compound & space group & case & method & remark & result \\
\hline
monoclinic ScGaSi$_2$O$_7$ & C2 & - & AM05 & doubtful: it includes the strain energy of another functional's geometry & energy of formation -2.7 eV/atom \\
tetragonal Ti$_2$Pt$_9$Ge & P4/mmm & - & r2SCAN & - & lattice constant a 3.920 Å; lattice constant c 11.82 Å \\
Nb10Ge7 & P-31m & - & HSE12s & - & density of states within about 0.4 eV of the Fermi level 0.422 states/eV per atom \\
orthorhombic Mo2ReSe8Ta & Pmm2, no. 25 & neutral Se vacancy defect (v_Se) (next to 1 Mo and 2 Ta), 24-atom cell & rVV10 & - & density of states within about 0.4 eV of the Fermi level 0.429 states/eV per atom; spin polarisation near the Fermi level 2.89 %; net spin moment of the cell 0.798 μB; largest spin moment on one atom 0.218 μB \\
monoclinic ZrTi$_4$Pt$_3$Si$_8$ & Pm & palladium-on-platinum substitution (Pd$_\text{Pt}$) (site 2 of 3), 1-in-6 replacement & r2SCAN & - & substitution energy 0.2 eV \\
Y7Pd2S2 & Imm2 & (010) surface, 7.4 Å film & HSE06 & - & calculated band gap 0.0 eV \\
tetragonal sodium tetrathiotantalate(100) surface & I-42m & thickness t = 6.2 Å & r2SCAN & - & ionization energy 5.7 eV \\
monoclinic La$_3$YSc$_2$O$_6$ & C2/m & - & r2SCAN & - & volume 20 Å³/atom \\
monoclinic YSc$_3$In$_2$N$_6$ & C2 & - & r2SCAN & - & energy of formation -1.4 eV/atom \\
trigonal TiMnTe$_4$ & P-3m1 & neutral titanium vacancy defect (Vac$_\text{Ti}$), 24 atoms per supercell & rVV10 & - & density of states within about 0.4 eV of the Fermi level 0.624 states/eV per atom; spin polarisation near the Fermi level -8.61 %; net spin moment of the cell 11.46 μB; largest spin moment on one atom 3.129 μB \\
trigonal HfZr$_2$Co$_3$ & P-3m1 & manganese-on-zirconium substitution (Mn$_\text{Zr}$) (site 1 of 3), 1-in-12 replacement & r2SCAN & - & density of states within about 0.4 eV of the Fermi level 0.492 states/eV per atom; spin polarisation near the Fermi level 58.22 %; net spin moment of the cell 20.58 μB; largest spin moment on one atom 3.906 μB \\
tetragonal Nb$_5$W$_4$Mo(110) surface & P4/mmm & thickness t = 4.5 Å & vdW-DF2 & doubtful: it includes the strain energy of another functional's geometry & surface energy 2.3 J/m2 \\
rhombohedral HfZrIr$_3$W & R3m & - & MACE-MPA-0 (machine-learned potential) & - & bulk modulus 255 GPa \\
Sc3VRu4 & P4/mmm & Mg substituting for Sc (14-fold site), 1 in 12 & PBEsol & - & substitution energy 1.3 eV \\
orthorhombic MnCr$_2$WO$_8$ & Cmmm & neutral oxygen vacancy defect (Vac$_\text{O}$) (next to 2 Cr and 1 Mn), 24-atom cell, μ$_i$ = μ$_i$(pure element) & HSE06 & not the ground state; doubtful: it includes the strain energy of another functional's geometry & defect formation energy 2.0 eV \\
Hf$_2$AlC MAX phase & P6$_3$/mmc & - & PET-MAD-S 1.6 (machine-learned potential) & - & volume 16 Å³/atom \\